Computed values

With r2SCAN+rVV10, we obtain for the reaction GaCl3(g) → GaCl2* + Cl* (dissociative adsorption; GaCl2 goes to the In atom and Cl to the N atom) at two bonded surface atoms (bare In and bare N) on bare InN(11-20) (surface supercell of 1.40 nm²) a change in the pre-reaction adsorption energy on including ZPE of 0.04 eV. Calculations on the ligand transfer F* + B(CH3)3 → CH3* + BF(CH3)2, which hands CH3 to a top Al atom (originally bonded to 6 F) on α-AlF3(01-12) at the hexacoordinated surface site (cell area 1.92 nm²) with r2SCAN+rVV10 yield a ZPE contribution to the adsorption energy of the unreacted adsorbed state of 0.08 eV and a ZPE(separated products) − ZPE(separated reactants) of -0.01 eV. With r2SCAN+rVV10, we obtain for the etch step (*N)HfF3 + HCl(g) → *NH + HfClF3(g) (HCl breaking the last Hf-N back bond; once the site has reacted with 2 HF; Hf in place of the reacting Si atom; the site also has a dative bond to *NH2) on β-Si3N4(0001) with 6.0 NH2 and 6.0 NH per nm² (1.50 nm² cell) (remark: a proton is already shared or passed in the adsorbed state) a ZPE contribution to the adsorption energy of the unreacted adsorbed state of 0.19 eV. Calculations on the etch step (*N)(*O)2SiF + HCl(g) → (*O)2SiClF···*NH (HCl adding across the Si-N back bond) on amorphous Si2N2O with 1.7 NH2, 3.4 OH and 3.4 NH per nm² (at the Si that starts bonded to F at 1.59, O at 1.62, O at 1.62 and N at 1.70 Å, 1.18 nm² cell) with r2SCAN+rVV10 (remark: a proton is already shared or passed in the adsorbed state; one patch of a glass that a learned potential made; one site of one small amorphous model; the surface is metastable, as it has a lower form) yield a ZPE(adsorbed reactant state) − ZPE(separated reactants) of 0.13 eV. With r2SCAN+rVV10, we obtain for the etch step (*Ge)(*GeH)2Ge• + Cl2(g) → (*Ge)(*GeH)2GeCl + Cl(g) (the dangling bond taking Cl from Cl2) on Ge(110) surface with each topmost Ge atom bonded to one H atom (in-plane cell area of 1.36 nm²) (remark: without the halogen atom's spin-orbit coupling) a ZPE(adsorbed reactant state) − ZPE(separated reactants) of 0.01 eV. With r2SCAN+rVV10, we obtain for the ligand transfer O* + COF2 → O-COF* + F*, which hands F to a top Ga atom (originally bonded to 3 O) on bare (010) surface of β-Ga2O3 (cell area 1.37 nm²) (remark: the surface is metastable, as it has a lower form) a ZPE contribution to the adsorption energy of the unreacted adsorbed state of 0.04 eV and a ZPE correction to the reaction energy (separated reactants → product) of 0.05 eV. With r2SCAN+rVV10, we obtain for the reaction TiCl4 → TiCl3* + Cl* (dissociative adsorption) on clean W(110) (surface supercell of 1.13 nm²) (remark: a more strongly bound state lies off this path) a change in the pre-reaction adsorption energy on including ZPE of 0.00 eV. Calculations on the reaction O-H* + Si2Cl6 → O-Si(SiCl3)Cl2* + HCl (first ligand exchange; SiCl3 = trichlorosilyl) on hydroxylated wurtzite ZnO(10-10), with 3.0 terminal OH, 3.0 bridging OH and 3.0 H2O per nm² (1.34 nm² cell) with r2SCAN+rVV10 (remark: that state lies past the path's highest saddle) yield a change in the pre-reaction adsorption energy on including ZPE of 0.04 eV. With r2SCAN+rVV10, we obtain for the reaction Ru(dmbd)(CO)3 → Ru(dmbd)(CO)2* + CO* (dissociative adsorption; dmbd = 2,3-dimethylbutadiene) on clean Pt(111) (surface supercell of 1.07 nm²) (remark: a bond of the adsorbed molecule has already changed; its electronic state is in doubt) a change in the pre-reaction adsorption energy on including ZPE of -0.02 eV. With r2SCAN+rVV10, we obtain for the reaction AsH3(g) + Cl* → AsH2* + HCl(g) (exchange with a surface group; the molecule's H atom bonds to the surface group's Cl atom, and the rest of the molecule stays on the surface) at a surface In atom on otherwise clean InAs(110) surface (with an H-terminated As neighbour, 1.57 nm² supercell) a change in the pre-reaction adsorption energy on including ZPE of 0.05 eV and a ZPE contribution to the overall reaction energy, with reactants and products both at infinite separation of -0.02 eV. Calculations on the etch step (*NH)SiF3 + HCl(g) → *NH2 + SiClF3(g) (HCl breaking the last Si-N back bond) on (101)-oriented α-cristobalite SiO2 with 4.9 single surface silanol groups per square nanometer (in-plane cell area of 1.63 nm²) with r2SCAN+rVV10 (remark: the reference surface relaxed to a lower form) yield a ZPE(adsorbed reactant state) − ZPE(separated reactants) of 0.06 eV and a zero-point vibrational energy (ZPVE) correction to the reaction energy, with reactants and products at infinite separation of 0.12 eV. Calculations on the ligand transfer O* + PCl3 → O-PCl2* + Cl*, which hands Cl to a top Al atom (originally bonded to 3 O) on pristine amorphous Al2O3 surface (cell area 1.11 nm²) with r2SCAN+rVV10 (remark: one patch of a glass that a learned potential made) yield a ZPE contribution to the adsorption energy of the unreacted adsorbed state of 0.02 eV and a ZPE correction to the reaction energy (separated reactants → product) of 0.03 eV. Calculations on the ligand transfer O* + CCl4 → O-CCl3* + Cl*, which hands Cl to a top W atom (originally bonded to 5 O) on bare monoclinic WO3(001) (1.08 nm² cell) with r2SCAN+rVV10 yield a ZPE contribution to the adsorption energy of the unreacted adsorbed state of 0.02 eV and a ZPE correction to the reaction energy (separated reactants → product) of 0.05 eV. Calculations on the ligand transfer F* + Hhfac → hfac* + HF, which hands hfac to a top Al atom (originally bonded to 4 F and 2 O) on AlOF in amorphous form (cell area 1.39 nm²) with r2SCAN+rVV10 (remark: one site of one small amorphous model; the starting site has a lower form) yield a ZPE contribution to the adsorption energy of the unreacted adsorbed state of 0.01 eV and a ZPE(separated products) − ZPE(separated reactants) of -0.11 eV. With r2SCAN+rVV10, we obtain for the reaction O-H* + Mn(iPr-amd)2 → O-Mn(iPr-amd)* + HiPr-amd (first ligand exchange; iPr-amd = N,N'-diisopropylacetamidinato) on hydroxylated monoclinic HfO2(-111), with 2.3 terminal OH and 2.3 bridging OH per nm² (1.31 nm² cell) a change in the pre-reaction adsorption energy on including ZPE of 0.00 eV and a ZPE contribution to the overall reaction energy, with reactants and products both at infinite separation of 0.05 eV. With r2SCAN+rVV10, we obtain for the reaction Ge2H6(g) → GeH3* + GeH3* (dissociative adsorption) at two neighbouring atoms of a step's edge (bare Si and bare Si) on otherwise H-terminated Si(001)-(2×1) with nonrebonded SB steps (surface supercell of 4.73 nm²) a change in the pre-reaction adsorption energy on including ZPE of 0.01 eV and a ZPE correction to the reaction energy, separated reactants → product of 0.05 eV.